Simulation summary

Lu3 Ni2 Rh1 (space group No. 123) / HSE06 hybrid DFT / bulk modulus: 105 GPa
YAlO₃ (yttrium orthoaluminate) (space group No. 148) / DFT (PBEsol) / bulk modulus: 178 GPa [measured: YAlO3 (GdFeO3-type perovskite, Pnma): bulk modulus 192 GPa (isothermal, from high-pressure compression)]